Computed values

rutile TiO2 with 2 La for Ti and 2 Cl for O in 8 formula units (lowest arrangement found, stress-free, space group P1, the ideal rutile cell's axes a ≤ b, single domain at 0 K and fixed strain) was studied in r2SCAN+rVV10 with PBEsol's Born charges and ε∞ (remark: this method missed its lab check; the rutile cell is probably only metastable; the rutile cell is partly reconstructed; undoped rutile TiO2 comes out much too soft), where its effective dielectric constant along the a axis over a ±1 MV/cm field range equals 31.1, its electric-field-induced polarisation at 1 MV/cm along the stiffer of the ±a directions equals 2.64 μC/cm², its energy storage density at 1 MV/cm along the a axis, in the stiffer sense equals 1.33 J/cm³, its field-induced polarization along a at 1 MV/cm (softer sense) equals 2.69 μC/cm² and its W_st (1 MV/cm, E ∥ a, softer sense) equals 1.33 J/cm³.

perovskite SrZrO3:Ca (2 Ca_Sr per 8 f.u.) (one quasi-random cell, stress-free, space group P21/m, pseudocubic axes a ≤ b ≤ c, single domain at 0 K and fixed strain) was studied in r2SCAN+rVV10 with PBEsol's Born charges and ε∞ (remark: not checked against measurements), where its effective dielectric constant along the a axis over a ±1 MV/cm field range equals 38.6, its a-axis polarisation induced by a field of 1 MV/cm equals 3.33 μC/cm² and its energy stored per unit volume at 1 MV/cm in the a direction equals 1.67 J/cm³.

SrTiO3 (perovskite) ((001) film at -0.5% biaxial strain, space group I4cm, pseudocubic axes a ≤ b, single domain at 0 K and fixed strain) was studied in r2SCAN+rVV10 with PBEsol's Born charges and ε∞ (remark: this method missed its lab check; functionals disagree on whether it's polar; seems to include a switch that may be irreversible; the cell is polar, so this may be a frozen ferroelectric's response; omits the quantum motion that keeps real SrTiO3 non-polar), where its relative permittivity normal to the film between −1 and +1 MV/cm equals 252, its induced out-of-plane polarisation at a field of 1 MV/cm, in the stiffer sense equals 9.35 μC/cm² and its capacitive energy density at 1 MV/cm (E ⊥ film plane, stiffer bias direction) equals 3.92 J/cm³.

perovskite SrTiO3:Hf (1 Hf_Ti per 4 f.u.) ((001) film at +3% biaxial strain, space group P2, pseudocubic axes a ≤ b, single domain at 0 K and fixed strain) was studied in r2SCAN+rVV10 with PBEsol's Born charges and ε∞ (remark: this method missed its lab check; for one orientation of the dopants; the cell is polar, so this may be a frozen ferroelectric's response; omits the quantum motion that keeps real SrTiO3 non-polar), where its relative permittivity normal to the film between −1 and +1 MV/cm equals 99.9, its electric-field-induced polarisation normal to the film plane at 1 MV/cm equals 8.75 μC/cm² and its out-of-plane energy storage density at 1 MV/cm equals 3.55 J/cm³.

a rutile TiO2/SiO2 (100) superlattice (3 and 3 cation planes in turn, stress-free, space group P2/m, the ideal rutile cell's axes, single domain at 0 K and fixed strain) was studied in r2SCAN+rVV10 with PBEsol's Born charges and ε∞ (remark: this method missed its lab check; undoped rutile TiO2 comes out much too soft), where its effective dielectric permittivity across the layers for a field swing of ±1 MV/cm equals 22.9, its electric-field-induced polarisation along the stacking direction at 1 MV/cm equals 1.94 μC/cm² and its dielectric energy density under a field of 1 MV/cm applied normal to the layers equals 0.97 J/cm³.

Within r2SCAN+rVV10 with PBEsol's Born charges and ε∞, a superlattice of alternating (111) layers of perovskite SrTiO3 and SrHfO3 (3 and 1 cation planes in turn, stress-free, space group P-1, pseudocubic axes a ≤ b ≤ c, single domain at 0 K and fixed strain) (remark: this method missed its lab check; omits the quantum motion that keeps real SrTiO3 non-polar) is found to have an effective dielectric permittivity across the layers for a field swing of ±1 MV/cm of 110, an electric-field-induced polarisation along the stacking direction at 1 MV/cm of 9.67 μC/cm² and a dielectric energy density under a field of 1 MV/cm applied normal to the layers of 4.74 J/cm³.

LaYbO3 (perovskite) (stress-free, space group Pnma, pseudocubic axes a ≤ b ≤ c, single domain at 0 K and fixed strain) was studied in DFT (LDA) (remark: not checked against measurements), where its effective dielectric constant along the a axis over a ±1 MV/cm field range equals 37.1, its a-axis polarisation induced by a field of 1 MV/cm equals 3.20 μC/cm² and its energy stored per unit volume at 1 MV/cm in the a direction equals 1.61 J/cm³.

Within DFT-PBEsol, perovskite SrTiO3:Ce (1 Ce_Ti per 8 f.u.) (stress-free, space group R3, pseudocubic axes a ≤ b ≤ c, single domain at 0 K and fixed strain) (remark: the same calculation in r2SCAN+rVV10 missed its lab check; the cell is polar, so this may be a frozen ferroelectric's response; omits the quantum motion that keeps real SrTiO3 non-polar) is found to have an effective dielectric constant along the c axis over a ±1 MV/cm field range of 52.5, a field-induced polarization at 1 MV/cm along c (stiffer field polarity) of 3.76 μC/cm², a dielectric energy density at 1 MV/cm along the stiffer of the ±c directions of 1.81 J/cm³, a field-induced polarization at 1 MV/cm along c (softer field polarity) of 5.37 μC/cm² and a dielectric energy storage density at 1 MV/cm along the more polarizable of the +c and −c directions of 2.91 J/cm³.

a superlattice of alternating (111) layers of perovskite SrTiO3 and SrHfO3 (1 and 3 cation planes in turn, stress-free, space group P21/c, pseudocubic axes a ≤ b ≤ c, single domain at 0 K and fixed strain) was studied in DFT (LDA) (remark: not checked against measurements; omits the quantum motion that keeps real SrTiO3 non-polar), where its effective dielectric permittivity across the layers for a field swing of ±1 MV/cm equals 36.6, its electric-field-induced polarisation along the stacking direction at 1 MV/cm equals 3.16 μC/cm² and its dielectric energy density under a field of 1 MV/cm applied normal to the layers equals 1.57 J/cm³.

Within r2SCAN+rVV10 with PBEsol's Born charges and ε∞, TiO2:Al,H (rutile, 1 Al_Ti + 1 H_i in 8 f.u.) (lowest arrangement found, (110) film at +2% biaxial strain, space group P1, the ideal rutile cell's axes a ≤ b, single domain at 0 K and fixed strain) (remark: this method missed its lab check; the cell is polar, so this may be a frozen ferroelectric's response; undoped rutile TiO2 comes out much too soft) is found to have a relative permittivity normal to the film between −1 and +1 MV/cm of 91.3, an induced out-of-plane polarisation at a field of 1 MV/cm, in the stiffer sense of 7.66 μC/cm² and a capacitive energy density at 1 MV/cm (E ⊥ film plane, stiffer bias direction) of 3.54 J/cm³.

perovskite SrTiO3:Ba (3 Ba_Sr per 4 f.u.) (lowest arrangement found, (111) film clamped to the lattice of SrRuO3, space group Pm, pseudocubic axes a ≤ b ≤ c, single domain at 0 K and fixed strain) was studied in DFT-PBEsol (remark: the same calculation in r2SCAN+rVV10 missed its lab check; for one orientation of the dopants; seems to include a switch that may be irreversible; the cell is polar, so this may be a frozen ferroelectric's response; omits the quantum motion that keeps real SrTiO3 non-polar), where its relative permittivity normal to the film between −1 and +1 MV/cm equals 378, its induced out-of-plane polarisation at a field of 1 MV/cm, in the stiffer sense equals 5.28 μC/cm² and its capacitive energy density at 1 MV/cm (E ⊥ film plane, stiffer bias direction) equals 2.49 J/cm³.

the rock-salt phase of MgO (stress-free, space group Fm-3m, pseudocubic axes a ≤ b ≤ c, single domain at 0 K and fixed strain) was studied in DFT-PBEsol (remark: not checked against measurements; r2SCAN+rVV10 misses the rise in permittivity seen in real (Be,Mg)O films), where its effective dielectric constant along the c axis over a ±1 MV/cm field range equals 10.1, its ΔP_c at 1 MV/cm equals 0.80 μC/cm² and its dielectric energy density at an applied field of 1 MV/cm in the c direction equals 0.40 J/cm³.

LaAlO3 (perovskite) ((110) film at +2% biaxial strain, space group C2/c, pseudocubic axes a ≤ b, single domain at 0 K and fixed strain) was studied in DFT (LDA) (remark: not checked against measurements), where its relative permittivity normal to the film between −1 and +1 MV/cm equals 25.6, its electric-field-induced polarisation normal to the film plane at 1 MV/cm equals 2.18 μC/cm² and its out-of-plane energy storage density at 1 MV/cm equals 1.09 J/cm³.

rutile TiO2 with 1 Be for Ti and 2 interstitial H in 16 formula units (lowest arrangement found, stress-free, space group P1, the ideal rutile cell's axes a ≤ b, single domain at 0 K and fixed strain) was studied in DFT (LDA) (remark: the same calculation in r2SCAN+rVV10 missed its lab check; the rutile cell is partly reconstructed; the rutile cell can't hold a distortion that may lower it; the cell is polar, so this may be a frozen ferroelectric's response; undoped rutile TiO2 comes out much too soft), where its effective dielectric constant along the c axis over a ±1 MV/cm field range equals 153, its field-induced polarization at 1 MV/cm along c (stiffer field polarity) equals 13.13 μC/cm², its dielectric energy density at 1 MV/cm along the stiffer of the ±c directions equals 6.26 J/cm³, its field-induced polarization at 1 MV/cm along c (softer field polarity) equals 13.74 μC/cm² and its dielectric energy storage density at 1 MV/cm along the more polarizable of the +c and −c directions equals 6.60 J/cm³.

a perovskite BaTiO3 supercell of 8 formula units with 2 Ba replaced by Y and another 1 Ba removed (lowest arrangement found, stress-free, space group P4mm, pseudocubic axes a ≤ b ≤ c, single domain at 0 K and fixed strain) was studied in DFT-PBEsol (remark: the same calculation in r2SCAN+rVV10 missed its lab check; functionals give different forms of the perovskite cell; the cell is polar, so this may be a frozen ferroelectric's response), where its dielectric constant along b between fields of ±1 MV/cm equals 51.9, its induced polarisation along the b axis at 1 MV/cm equals 4.51 μC/cm² and its stored energy density at 1 MV/cm along the b axis equals 2.24 J/cm³.

Within DFT-PBEsol, Ge-alloyed anatase TiO2 with 6 Ge on the Ti sublattice per 8 formula units (one quasi-random cell, stress-free, space group C2/m, the ideal anatase cell's axes a ≤ b, single domain at 0 K and fixed strain) (remark: the same calculation in r2SCAN+rVV10 missed its lab check) is found to have a dielectric constant along b between fields of ±1 MV/cm of 17.8, an induced polarisation along the b axis at 1 MV/cm of 1.49 μC/cm² and a stored energy density at 1 MV/cm along the b axis of 0.75 J/cm³.